Calculated properties

| Crystal | Symmetry | System | Method | Result |
|---|---|---|---|---|
| IOPu | P4/nmm | nanosheet, 1 layer | LDA | largest spin moment on one atom 4.646 μB |
| GeSi3W2 | P2_1/m | (010)-oriented surface, 9.1 Å film | r2SCAN+SOC | work function 4.4 eV |
| HfTiN2 (hafnium titanium nitride) | R3m | neutral Hf-on-Ti antisite, 28-atom cell, from the pure elements | PBEsol | defect formation energy 0.0 eV |
| Nb2Ti3C5 (niobium titanium carbide) | C2/m | (100)-oriented surface, 8.9 Å film | r²SCAN | theoretical band gap 0.0 eV |